Computed values

* low-density non-crystalline InGaZnO₄ (mass density 4.75 g/cm³), H on metal at interstitial H (charge -1): LAK on r²SCAN geometries (remark: such values missed their lab check, which had only other elements; a learned potential made the glass; some sites aren't minima in HSE06; some sites include a lasting rearrangement of the glass; most sites probably have a lower form) size of the quadrupole coupling C_Q of ²H (mean over the 7 sites where it's bonded to 1 In) 0.057 MHz, size of the quadrupole coupling C_Q of ²H (mean over the 3 sites where it's bonded to 1 In and 1 Zn) 0.056 MHz